Simulation summary

saddle point for B migration into the W(100) surface, boron coverage 1.2 nm⁻², connecting the most favorable sites at most 2.15 Å and 2.15–4.3 Å beneath the surface; rev-vdW-DF2; B z-coordinate relative to the top atoms of the clean slab (positive towards vacuum): -3.84 Å; B–W NN distance: 2.04 Å; B Bader charge: -0.80 e